Calculated properties

Al3Zr (I4/mmm, #139), substitutional nickel on the aluminum site, Al sublattice 4d, Strukturbericht D0_23; RPBE + defect scattering theory (remark: not checked against measurements); residual resistivity in the dilute limit (averaged over directions): 18.0 μΩ cm per at.%
Ir(111) with one fcc-bound O atom per four top-layer Ir atoms (2×2 periodicity), surface Ir atom (bonded to 9 Ir, and to C of the adsorbate; 1.1 Å below the adsorbate-free surface's top heavy atom) beside intact adsorbed CoCp(CO)2, adsorbed at an areal density of 0.98/nm²; PBEsol ΔSCF on r2SCAN+rVV10 geometries (remark: its lab check passed, but had no case like this; partly dissociated, with a bond stretched by over 18%; at best metastable, as a reacted form is lower; a bond of the surface opens); core-level Ir 4f7/2 binding energy (from the Fermi level, calibrated to one measured line): 60.86 eV; core-level Ir 4f7/2 binding-energy shift (relative to the substrate's own line): 0.05 eV
interstitial oxygen in amorphous indium gallium oxide (In:Ga = 3:1), peroxo site (q = 0 geometry), O(1)–In 2.20/2.24 Å, O(2)–Ga 1.89 Å, O(2)–In 2.14 Å; HSE06 (remark: a learned potential made the glass; not checked against measurements, and a related check on crystals missed; a single hole may be bound too weakly; one site in one model); effective correlation energy U: -0.51 eV
CsCl-type LiPb; LAK (remark: not checked against measurements; the lattice has imaginary phonons at 295 K in one or more functionals); product ρλ of resistivity and mean free path (constant mean free path): 8.37 ×10⁻¹⁶ Ω m²
the reaction CH3OH* → CH2OH* + H* on Si-terminated hexagonal MoSi2(10-11); harmonic transition-state theory on rev-vdW-DF2 (remark: this method missed its lab check on barriers; the surface itself rearranges); log10 of the backward rate constant in s⁻¹ (300 °C, per site at unit coverages): -0.5
hydrogenated amorphous silicon carbide (SiC:H) with 42% H (modelled as Si40C44H60), reaction Si-CH3 + NH3 → Si-NH2 + CH4 of one molecule with one Si-CH3 bond, at one 1.87 Å bond picked for a low transition state, with the attacked Si bonded to 1 H and 3 C, and the leaving C to 3 H and 1 Si at angles of 107°, 112° and 114° to the bond, with the molecule beside it, before it reacts; r2SCAN+rVV10 (remark: the glass is a bond-switching model); Bader charge of the attacked Si: 2.70 e; Bader charge of the leaving C: -0.71 e; Bader charge of the molecule's N: -1.17 e; Bader charge of the transferred H: 0.38 e
gas-phase dissociative ionization e⁻ + Rh(hfac)(cod) → Rh(cod) + hfac⁺ (rearranged) + 2 e⁻, cod: 1,5-cyclooctadiene, hfac: hexafluoroacetylacetonato; B2GP-PLYP-D3(BJ)//ωB97X-D3(BJ) (remark: not checked against measurements); thermochemical threshold energy at 0 K: 14.94 eV
amorphous 1:1:4 indium-gallium-zinc oxide, In atom (bonded to 5 O; 3.70 Å from the defect) at an O vacancy holding two H (charge 0; as two H on metals; the missing O was bonded to 4 Zn; nearest metals Zn at 1.9 Å, Zn at 2.0 Å, Zn at 2.1 Å, Zn at 2.1 Å and Zn at 3.7 Å); LAK on r2SCAN geometries (remark: such values missed their lab check, which had only other elements; a learned potential made the glass; includes a lasting rearrangement of the glass; the sign means little, as η is near 1); quadrupole coupling C_Q of ¹¹⁵In: 152 MHz
RuAl (Pm-3m, #221), V occupying the Ru site at the (110) glide plane, sheared to the top of the [001] slip barrier,; PBEsol on r2SCAN geometries (remark: not checked against measurements; the guest's magnetic state differs between sites; the straight path's top, though a path that relaxes sideways is lower); segregation energy (on the site nearest the fault plane, negative if bound): -0.146 eV
reduced-density amorphous InGaZnO4 (ρ = 5.53 g cm⁻³), In atom (neighbours O at 2.09, 2.10, 2.10, 2.12 and 2.15 Å; nearest metal Zn at 3.19 Å; 2.67 Å from the defect) at interstitial H (charge +1; as a hydroxyl; nearest metals Ga at 2.5 Å, In at 2.7 Å, In at 2.7 Å, In at 2.8 Å and Zn at 3.1 Å); r2SCAN (remark: not checked against measurements; a learned potential made the glass; without the cell's charged background, about 0.2 eV higher per unit of positive charge; with the core hole its sign may differ); initial-state In 1s binding-energy shift (relative to its element's mean in the defect-free film): 0.02 eV; initial-state In 1s binding-energy shift (relative to the same atom without the defect): -0.25 eV
reaction SiF2(NiPr2)(g) + e⁻ → SiF(NiPr2)⁺(g) + F(g) + 2e⁻; r2SCAN-D4//ωB97X-D3(BJ) (remark: not checked against measurements); thermochemical threshold energy at 0 K: 12.85 eV
ZrCoP (Pnma, #62), r2SCAN cell and atomic positions, with c > a > b; HSE06 (remark: its Fermi surface is small, so slight doping could change this greatly); product ρλ of resistivity and mean free path (constant mean free path, along a): 224 ×10⁻¹⁶ Ω m²; product ρλ of resistivity and mean free path (constant mean free path, along b): 104 ×10⁻¹⁶ Ω m²; product ρλ of resistivity and mean free path (constant mean free path, along c): 184 ×10⁻¹⁶ Ω m²; product ρλ of resistivity and mean free path (constant mean free path, from the conductivity's mean over directions): 154 ×10⁻¹⁶ Ω m²
pristine monoclinic HfO2(-111), N atom (in C2H6N; bonded to 2 C, and to Hf of the surface) of the adsorbed product of the step Hf(NMe2)4 → Hf(NMe2)3* + NMe2*, adsorbed at an areal density of 0.76/nm²; r2SCAN ΔSCF on r2SCAN+rVV10 geometries (remark: not checked against measurements; the product may have lower forms); core-level N 1s binding-energy shift (relative to N bonded to 2 C and Hf in gaseous Hf(NMe2)4): -0.89 eV; initial-state part of the N 1s shift (relative to N bonded to 2 C and Hf in gaseous Hf(NMe2)4): 0.22 eV; final-state (screening) part of the N 1s shift (relative to N bonded to 2 C and Hf in gaseous Hf(NMe2)4): -1.11 eV
TaC (Fm-3m, #225), substitutional silver on the carbon site; r2SCAN (remark: not checked against measurements); solution energy (against bulk Ag and diamond): 6.14 eV
Ge(100)-(2×1), with one Cl on each dimer atom, etch step (*Ge)2GeCl2 + HCl(g) → (*Ge)GeCl3 + *GeH (HCl breaking the Ge-Ge back bond; once the site has reacted with 1 Cl2), 1.28 nm² cell; r2SCAN+rVV10 (remark: includes the strain of a crowded layer); length of the new Ge-Cl bond in the product: 2.15 Å; length of the new Ge-H bond in the product: 1.53 Å
pristine W(110), reaction HfI4 → HfI3* + I* at a full inhibitor layer of trimethoxy(propyl)silane (bound by Si(nPr)(OMe)3 → SiC5H13O2* + CH2O* + ½ H2; 2.0 per nm²), less one molecule per cell,, cell footprint 1.48 nm², gas pressure set to 10 Pa; transition-state theory on r2SCAN+rVV10 (remark: not checked against measurements; the reference layer relaxed to a lower form; with estimated vibrations); Arrhenius activation energy of the reaction from the adsorbed state (250 °C): 0.39 eV; log10 of the prefactor of the reaction from the adsorbed state in s⁻¹ (250 °C): 13.1; log10 of the rate constant of the reaction from the adsorbed state in s⁻¹ (250 °C): 9.3; log10 of the reverse rate constant in s⁻¹ (250 °C): 12.2; log10 of the forward rate per site in s⁻¹, ignoring the reverse reaction (250 °C): 3.9
wurtzite AlN (P63mc, #186), substitutional oxygen on the nitrogen site next to a vacancy on the aluminum sublattice, defect charge -1, electron spin 1/2, point symmetry ~C1; PBEsol on HSE06 geometries; net spin on all the Al atoms: 0.02 electrons; net spin on all the N atoms: 0.98 electrons; net spin on all the O atoms: 0.00 electrons
w-GaN:La with La at 4.17% of cation sites, σ = 0, single SQS configuration, Ga46La2N48; r2SCAN+rVV10; effective coordination number of Ga: 4.0; mean bond length of Ga: 1.950 Å; effective coordination number of La: 4.0; mean bond length of La: 2.312 Å; effective coordination number of N: 3.9; mean bond length of N: 1.952 Å
TiSi2 (Fddd), interstitial N, most stable site, N next to 2 Si and 1 Ti, N taken from NH3 with release of H2; r2SCAN+rVV10 on rescaled r2SCAN geometries (remark: not checked against measurements); solution energy (without zero-point energy): 1.47 eV; solution energy (with zero-point energy from r2SCAN): 1.06 eV
a vacancy of O at the 180° domain wall on (11-20) in R3c LiNbO3, the Y wall, charge +2, defect at (0.25, 0.625, 0.875) of the non-polar parent's rhombohedral cell, one defect per 82 Å² of wall; HSE06 on r2SCAN+rVV10 geometries (remark: not checked against measurements; uncorrected for its images' field, which can attract the wall); barrier for the wall to step through the defect (easier direction): 0.197 eV; barrier for the wall to step through the defect (harder direction): 0.225 eV; highest overall climb for the wall to pass the defect (easier direction): 0.291 eV; highest overall climb for the wall to pass the defect (harder direction): 0.326 eV
amorphous 1:1:2 indium-gallium-zinc oxide, Zn atom (bonded to 5 O at 2.05 to 2.10 Å), defect-free quenched configuration #6; LAK on r2SCAN geometries (remark: such values missed their lab check; a learned potential made the glass); quadrupole coupling C_Q of ⁶⁷Zn: 19.3 MHz
intergranular self-diffusion of titanium along the (10-11)[1-210] symmetrical tilt boundary in its hcp phase; PBEsol (remark: the same calculation in r2SCAN missed its lab check); formation energy of the Ti self-interstitial: 1.79 eV
hydroxylated m-ZrO2(-111) surface (4.5 bridging OH/nm²), reaction MoCl5 → MoCl4* + Cl* at a full inhibitor layer of bis(dimethylamino)dimethylsilane (bound by SiMe2(NMe2)2 + H* → SiC4H12N* + C2H7N; 2.3 per nm²), less one molecule per cell,, cell footprint 1.33 nm², gas pressure set to 10 Pa; transition-state theory on HSE06-D3(BJ)//r2SCAN+rVV10 (remark: not checked against measurements; from a constrained structure, not a true saddle; in the adsorbed product the ligand only bridges to the surface; other bonds change too; the product can fall back, so it assumes a further step that takes 1 s; with estimated vibrations); log10 of the net rate per site in s⁻¹, ignoring competing reactions (250 °C): -2.1; log10 of the net rate per site in s⁻¹, ignoring competing reactions (400 °C): -1.6; log10 of the net rate per site in s⁻¹, ignoring competing reactions (550 °C): -1.3
amorphous In-Zn oxide (In:Zn = 1:1), O atom (bonded to 1 In and 3 Zn; 3.67 Å from the defect) at interstitial H (charge -1; as H on metal; nearest metals Zn at 1.7 Å, Zn at 1.8 Å, In at 2.2 Å, Zn at 3.3 Å and Zn at 3.3 Å); r2SCAN (remark: such values missed their lab check; a learned potential made the glass; usually not the lowest form at this charge; includes a lasting rearrangement of the glass); quadrupole coupling C_Q of ¹⁷O: -2.18 MHz; field-gradient asymmetry η: 0.74
pristine TiN(100), reaction IiPr → C9H15N2* + H* (by C-H scission, with the H going to the surface's N; IiPr = 1,3-diisopropylimidazol-2-ylidene), cell footprint 1.16 nm², gas pressure set to 10 Pa; transition-state theory on rev-vdW-DF2//r2SCAN+rVV10 (remark: this method missed its lab check on sticking probabilities; crowded by its periodic images; the product can fall back, so it assumes a further step that takes 1 s; with estimated vibrations); log10 of the net rate per site in s⁻¹, ignoring competing reactions (150 °C): -10.3; log10 of the net rate per site in s⁻¹, ignoring competing reactions (250 °C): -8.6; log10 of the net rate per site in s⁻¹, ignoring competing reactions (350 °C): -9.0; log10 of the net rate per site in s⁻¹, ignoring competing reactions (450 °C): -9.8
aqueous oxidation of the Si-Si bond of Si(OH)F-Si on an edge of a ten-atom cage cut from silicon and capped with H, as on a (100) face (a cluster model of silicon) by peracetic acid, 3 additional explicit water molecules, 1 M etchant, stepwise oxidation; ωB97M-V/C-PCM//B3LYP-D4 (remark: this method missed its lab check); Gibbs energy barrier at 25 °C (largest rise from the reactants or any minimum reached first): 88.3 kJ/mol; log10 of the Eyring rate per bond in s⁻¹ (25 °C, 1 mol/L of etchant): -2.7
gaseous SiCl3OCH(CH2N(CH3)2)(CH3), p = 10 Pa, p(N2) = 100 Pa; unimolecular rate theory on r2SCAN-D4//PBE0-D3(BJ) (remark: the same calculation in ωB97M-V missed its lab check on main-group rates; faster routes may be missing); log10 of the total one-step unimolecular decomposition rate in s⁻¹ (100 °C): -15.1; log10 of the total one-step unimolecular decomposition rate in s⁻¹ (200 °C): -8.8; log10 of the total one-step unimolecular decomposition rate in s⁻¹ (300 °C): -4.7; log10 of the total one-step unimolecular decomposition rate in s⁻¹ (400 °C): -1.3; temperature at which the total one-step unimolecular decomposition rate reaches 0.01 s⁻¹: 380 °C
Si dangling bond (Ge, O, Si back bonds) near the interface in HfO2/SiO2/Si0.5Ge0.5(001) strained to match Si, 0.7 Å into the Si0.5Ge0.5 from interface 1, the upper (001) face of Si0.5Ge0.5 against SiO2, total charge 0, reaction: Si• + H2O → Si-OH + H; LC-ωPBE (remark: one path at one site in one model; the molecule starts bonded to another atom; the released atom ends up bonded, not free; not checked against measurements); energy of the initial state relative to the neutral dangling bond alone and H2O in the gas: -1.50 eV
a-SiN:H with 20 at.% H (Si44N62H26 model), reaction Si-H + H2 → Si-H + H2 of one molecule with one Si-H bond, cleavage of one 1.48 Å bond chosen for a low-lying transition state, between an attacked Si bonded to 1 H and 3 N and a leaving H bonded to 1 Si; PBE0-D3(BJ) on r2SCAN+rVV10 geometries (remark: the same calculation in r2SCAN+rVV10 missed its lab check on reaction energies; the glass is a bond-switching model; an exchange, so it measures only a rearrangement of the glass); reaction energy (from the free gas and the empty glass, with the by-product removed to the gas, negative if favourable): 0.00 eV
hexagonal La2O3, substitutional antimony on the lanthanum site, Δμi = 0 for all elements, relative to the elemental phases; rev-vdW-DF2 with HSE06 band edges (remark: not checked against measurements); formation energy with Fermi level in mid gap: 5.59 eV; most stable charge with Fermi level in mid gap: 0.00 e
surface reaction Al(C2H5)3Cl_ads → Al(C2H5)2Cl_ads + C2H5_ads at the Al-terminated (001) surface of θ-CuAl2; r2SCAN+rVV10//rev-vdW-DF2 (remark: this method puts whole depositions too far uphill); reaction energy (each species adsorbed separately): -0.57 eV
gaseous Si(OMe)3(OPh), name: trimethoxy(phenoxy)silane; binary-encounter-Bethe (BEB) theory on Hartree-Fock orbitals with an ωB97M-V threshold (remark: not checked against measurements); peak total electron-impact ionization cross section: 27.9 Å²; electron energy at the peak of the ionization cross section: 82 eV